DFT results

r2SCAN predicts that Heusler GaNbNi2 has a magnetic moment of 0.00 Bohr magnetons per atom.